Calculated properties

Formula & Symmetry & Functional & Remark & Result \\
\hline
Ga2Pt2ZrCa & #164 & r²SCAN & - & average QTAIM atomic volume of Ca 14.0 Å^3; average QTAIM atomic volume of Zr 13.3 Å^3; average QTAIM atomic volume of Pt 27.6 Å^3; average QTAIM atomic volume of Ga 17.2 Å^3 \\
C3H5BrCuN3S & P21/c & r²SCAN+rVV10 & - & theoretical energy gap 2.5 eV \\
Pa3LiK3Se8 & #166 & r²SCAN+rVV10 & - & main component Vzz of the EFG tensor at K -1.23 ×10²¹ V/m²; EFG asymmetry parameter η at the K site 0.77; absolute value of eQV_zz/h at the potassium nucleus 1.79 MHz; highest-frequency K NQR line 0.982 MHz; main component Vzz of the EFG tensor at Li 0.026 ×10²¹ V/m²; EFG asymmetry parameter η at the Li site 0.00 \\
GaZr3C2 & #194 & r²SCAN & - & number of electrons in occupied 4d states per Zr atom 2.8; number of electrons in occupied 4s states per Ga atom 1.3; Ga 4s-band center vs. EF (occupied states) -5.63 eV; number of electrons in occupied 4p states per Ga atom 2.2; Ga 4p-band center vs. EF (occupied states) -1.73 eV; number of electrons in occupied 2p states per C atom 3.3 \\
SnCdLi2Se4 & #33 & r²SCAN+rVV10 & - & main component Vzz of the EFG tensor at Cd -1.38 ×10²¹ V/m²; EFG asymmetry parameter η at the Cd site 0.60; main component Vzz of the EFG tensor at Sn 0.96 ×10²¹ V/m²; EFG asymmetry parameter η at the Sn site 0.86 \\
InGaWO6 & P-31c & r²SCAN shifted to the HSE06 gap & - & optical absorption edge at 1 μm⁻¹ (direct transitions only) 4.31 eV; theoretical excess of the optical onset over the energy gap 0.22 eV; optical absorption edge at 10 μm⁻¹ (direct transitions only) 4.53 eV; 589 nm absorption coefficient due to k-conserving transitions 0.00 per μm; ideal solar conversion efficiency of a 0.5 micron thick PV cell without phonon-assisted absorption 0.0 % \\
Ni2NaRb3Cl9 & #164 & r²SCAN+U+rVV10 & - & net magnetic moment μ 0.2 μB/atom \\
Ni5BaGe2 & #71 & r²SCAN & - & ρλ along the worst axis 18.0 ×10⁻¹⁶ Ω m² \\
MnBC5O5Cl2 & #43 & r²SCAN+U+rVV10 & - & electron DOS mass mde 2.8 m₀; effective density of states for electrons at room temperature 1.2e+20 per cm³; energy difference between the first and second conduction bands 0.00 eV; hole DOS effective mass 24 m₀; effective valence band density of states (300 K) 2.9e+21 per cm³; E(VB) − E(VB−1) 0.00 eV \\
Hg2P3Cl & #15 & r²SCAN shifted to the HSE06 gap & - & n(589 nm) at 40° from the a axis 3.56; refractive index nb at 589 nm 3.64; refractive index (589 nm, 32° from c) 3.87 \\
Cs3Re4O4(PO4)3 & P-43m & r²SCAN & - & number of electrons in occupied 2p states per O atom 4.9; normalized first moment of the occupied O 2p projected density of states about the VBM -6.67 eV \\
In3Cu2Ca & #63 & r²SCAN & metallic, and in good metals electrons carry most of the heat & B/G 2.36; longitudinal speed of sound 3.68 km/s; transverse elastic wave velocity vt 1.92 km/s; Debye velocity 2.15 km/s; T_Debye 230 K; glass limit of κ_lat 0.54 W m⁻¹ K⁻¹ \\
LiInC2O6 & #148 & r²SCAN & - & formation energy from the elements -1.8 eV per atom \\
LuAgSn & P-62m & r²SCAN & - & number of electrons in occupied 5s states per Sn atom 1.3; Sn 5s-band center vs. EF (occupied states) -8.15 eV; number of electrons in occupied 5p states per Sn atom 3.3; Sn 5p-band center vs. EF (occupied states) -2.85 eV \\
Sn4Ir4Sr3 & #217 & r²SCAN & - & cell volume per atom 24 A^3/atom \\
Tl4TeSe2 & Cmcm & r²SCAN+rVV10 & - & Im ε_inter at ħω = 0.5 eV 14; Im ε_inter at ħω = 0.75 eV 10; Im ε_inter at ħω = 1 eV 9.2; Im ε_inter at ħω = 1.25 eV 12; Im ε_inter at ħω = 1.5 eV 11; Im ε_inter at ħω = 2 eV 9.0 \\
RhHf4N2 & #63 & r²SCAN & - & plasma frequency ωp 3.55 eV; Fermi velocity vF (rms) 4.31 ×10⁵ m/s; ρλ 17.9 ×10⁻¹⁶ Ω m²; minimum plasma energy ħω_p 2.12 eV; largest intraband plasma frequency 4.60 eV; best-axis ρλ 11.1 ×10⁻¹⁶ Ω m² \\
TaMn2Ba3O9 & #12 & r²SCAN+U & - & bulk modulus B0 155 GPa \\
Ni9Mn2Ge & #123 & r²SCAN & - & ε1 at 633 nm -4.3; imaginary part of the relative permittivity at 633 nm 29 \\
TaCrBa2O6 & #225 & r²SCAN+U & - & formation energy from the elements -3.2 eV per atom \\
Ni8Pt & I4/mmm & r²SCAN & - & perceptual lightness L* 87; CIELAB a* (+ red, − green) 0.00; b* value 1; C*ab 1 \\
(VO)3(AsO4)2·2H2O & #2 & r²SCAN+U & - & formation energy from the elements -1.8 eV per atom \\
Fe3(SO4)4·14H2O & P-1 & HSE & - & theoretical lowest direct bandgap 0.35 eV \\
C10H8AgN2O10V4 & #2 & r²SCAN+rVV10 & - & spin polarisation of the current 100 % \\
lithium metaphosphate (LiPO3) & #14 & r²SCAN shifted to the HSE06 gap & - & refractive index nb at 589 nm 1.53; refractive index (589 nm, 5° from c) 1.54; refractive index at 589 nm for light polarized almost perpendicular to the bc plane 1.55 \\
calcium hydrosulfide (Ca(SH)2) & #164 & r²SCAN with spin–orbit coupling & - & spin-splitting energy ΔE (VB) 0.00 meV; valence-band spin-splitting strength αv 0.00 eV Å; SOC-induced conduction-band spin splitting 0.00 meV; SOC-induced spin-splitting parameter α (conduction band) 0.00 eV Å \\
IrCo3 & #44 & r²SCAN & - & stiffness coefficient c44 76.6 GPa; stiffness coefficient c55 124 GPa; stiffness coefficient c66 115 GPa \\
MnFe3Si4 & R3 & r²SCAN with spin–orbit coupling & - & magnetocrystalline anisotropy coefficient 0.20 MJ/m³; magnetocrystalline anisotropy energy 0.028 meV per magnetic atom; anisotropy field Ba 0.76 T; magnetic hardness parameter √(K/(μ₀M_s²)) 0.75; theoretical maximum energy product 91 kJ/m³; net spin magnetization 0.68 T \\
NiLa2Ge3 & #25 & r²SCAN & - & reflectivity (450 nm) 46 %; reflectivity (550 nm) 47 %; reflectivity (633 nm) 50 %; reflectivity (650 nm) 51 % \\
SrTl3Rb3Br8 & #166 & HSE & - & theoretical lowest direct bandgap 4.61 eV; theoretical SOC-corrected band gap 4.21 eV; theoretical smallest same-k valence-to-conduction gap with SOC 4.36 eV \\
Co2Si3P & #115 & r²SCAN & - & electronic DOS at the Fermi energy 0.25 per eV per atom \\
TaY3N4 & #65 & HSE & - & theoretical SOC-corrected band gap 0.00 eV \\